First-principles data

vertical HfS2/InSe heterostructure of monolayers | HSE06 with r2SCAN's spin-orbit shift | calculated lower sheet's gap: 2.39 eV | calculated upper sheet's gap: 2.01 eV